Within DFT-r2SCAN, NiAs-type IrSn (space group P6$_3$/mmc, No. 194) (at p = 3 GPa) is found to have a calculated band gap of 0.00 eV.
Ti$_2$FeIr$_2$NiAl$_2$ (space group P$\bar{4}$m2, No. 115) was studied in DFT-HSE06, where its volume equals 13.2 Å³/atom.
SnPAsO6 (space group P312) (on the lattice of SnVAsO6) was studied in SOGGA, where its density of states within about 0.2 eV of the Fermi level equals 0.066 states/eV per atom.
Within MACE-MPA-0 (machine-learned potential), eta-AuSn4 (space group Ccce) (-0.8% uniaxial strain along [001]) (remark: without LO-TO splitting) is found to have a highest zone-center phonon of 122 cm-1.
Within DFT-r2SCAN, Zr$_3$ScIn$_2$Al$_2$ (space group I4mm, No. 107) is found to have a volume of 20.6 Å³/atom.
Within RPA@r2SCAN, AlGaCO (space group Pmm2) is found to have an energy of mixing from Al2CO and Ga2CO in the P-4m2 structure of -3.522 meV/atom.
Ti$_2$MoC$_2$Si (space group P6$_3$mc, No. 186) was studied in DFT-HSE06, where its calculated band gap equals 0.00 eV.
BeGeN2 (space group I-42d) (+0.8% biaxial strain in the (100) plane) was studied in DFT-r2SCAN, where its volume equals 9.3 Å³/atom.